Calculated properties

According to r²SCAN shifted to the HSE06 gap, rhombohedral KScO2 in R-3m has a refractive index in the long-wavelength limit of 1.85, a high-frequency dielectric constant ε_∞ of 3.43, a n(589 nm) of 1.88, a Δn(λ → ∞) of 0.082, a Δn at 589 nm of 0.088 and an Abbe no. of 41.
At the r²SCAN+U+rVV10 shifted to the HSE06 gap level, Rb3K3CrCl8 in C2/m shows a refractive index in the long-wavelength limit of 1.53, a high-frequency dielectric constant ε_∞ of 2.33, a n(589 nm) of 1.54, a Δn(λ → ∞) of 0.016, a Δn at 589 nm of 0.017 and an Abbe no. of 52.
At the r²SCAN shifted to the HSE06 gap level, orthorhombic Hf2N2Se in Immm shows a refractive index in the long-wavelength limit of 2.66, a high-frequency dielectric constant ε_∞ of 7.07, a n(589 nm) of 2.82, a Δn(λ → ∞) of 0.355, a Δn at 589 nm of 0.454 and an Abbe no. of 13.
According to r²SCAN shifted to the HSE06 gap, AgHfF5 in Immm has a refractive index in the long-wavelength limit of 1.48, a high-frequency dielectric constant ε_∞ of 2.20, a n(589 nm) of 1.50, a Δn(λ → ∞) of 0.046, a Δn at 589 nm of 0.049 and an Abbe no. of 66.
At the r²SCAN+U+rVV10 shifted to the HSE06 gap level, hexagonal Cs3Mo2Cl9 in P63/mmc shows a refractive index in the long-wavelength limit of 1.86, a high-frequency dielectric constant ε_∞ of 3.44, a n(589 nm) of 1.90, a Δn(λ → ∞) of 0.027, a Δn at 589 nm of 0.034 and an Abbe no. of 26.
According to r²SCAN shifted to the HSE06 gap, hexagonal Tl2ThF6 in P-62m has a refractive index in the long-wavelength limit of 1.79, a high-frequency dielectric constant ε_∞ of 3.20, a n(589 nm) of 1.82, a Δn(λ → ∞) of 0.031, a Δn at 589 nm of 0.041 and an Abbe no. of 34.
At the r²SCAN+U shifted to the HSE06 gap level, MnHfF6 in Fm-3m shows a refractive index in the long-wavelength limit of 1.42, a high-frequency dielectric constant ε_∞ of 2.02, a n(589 nm) of 1.43, an Abbe no. of 74, a photon energy at which the direct absorption coefficient reaches 1 μm⁻¹ of 6.59 eV and a computed absorption onset relative to the band gap of 0.40 eV.
According to r²SCAN+rVV10 shifted to the HSE06 gap, monoclinic C6H6N2O2 in P21/c has a refractive index in the long-wavelength limit of 2.02, a high-frequency dielectric constant ε_∞ of 4.08, a n(589 nm) of 2.34, a Δn(λ → ∞) of 0.524, a Δn at 589 nm of 1.018 and a photon energy at which the direct absorption coefficient reaches 1 μm⁻¹ of 2.19 eV.